Simulation summary

Calculations on ordered Hf0.25Ti0.75O2 in Cm, No. 8 with r2SCAN yield a calculated widest gap near the Fermi level of 2.448 eV and a calculated gap between filled and empty levels of 2.448 eV.
With PBEsol, we obtain for HfWN2(11-20) in P-6m2, No. 187 (5.8 Å thin film) a density of states within about 0.2 eV of the Fermi level of 0.673 states/eV per atom.
With PBEsol, we obtain for Pt2Mo-type VNi2(001) in Immm, No. 71 (11.3 Å thin film) a surface energy of 3.05 J/m2.
Calculations on Co in Fm-3m, No. 225 with PBE yield a net magnetic moment of 1.66 μB/atom. In experiments on it, the saturation moment per atom is 1.74 μB (fcc, saturation magnetization).
With PBE, we obtain for a two-dimensional structure of ZrSSe in P-3m1, No. 164 (3 monolayers) (remark: doubtful) an ionization energy of 5.97 eV.
With PET-OMat-S (machine-learned potential), we obtain for Ca3Si5Ge in R3 a formation energy of -0.38 eV/atom.
Calculations on GeSi2C2Sn(100) in I-4m2, No. 119 (6.9 Å thin film) with PBEsol yield a work function of 4.61 eV.
With PBE+D3(BJ), we obtain for MoSeTe in R3m, No. 160 a mean electron effective mass of 0.49 m_e.
Calculations on Al6As4BiSb in C222 with PBEsol yield a calculated band gap of 0.85 eV.
Calculations on ThTe3 in P2_1/m, No. 11 with SevenNet-l3i5+D3(BJ) (machine-learned potential) yield a volume of 33.0 Å³/atom.
With HSE06@PBE, we obtain for Al6As4SbP in C222, No. 21 a calculated band gap of 1.81 eV.
With rSCAN, we obtain for a Sb_Ge center (site 2 of 5) in ordered Sn0.2Ge0.8 in I-4m2, No. 119 (12.5% Sb-doped) a density of states within about 0.4 eV of the Fermi level of 0.293 states/eV per atom.
With PBEsol, we obtain for fluorite-type Al2Cu(110) (10.1 Å thin film) a surface energy of 1.45 J/m2.
With PBE, we obtain for beta-ZrSi(001) (9.4 Å thin film) a work function of 3.63 eV.
With GFN1-xTB (tight binding), we obtain for NbWSe4 in P-3m1 a density of states within about 0.4 eV of the Fermi level of 0.571 states/eV per atom.
With PBEsol, we obtain for ordered Cd0.5Hg0.5Te(100) in Pmn2_1, No. 31 (6.9 Å thin film) an ionization energy of 5.30 eV.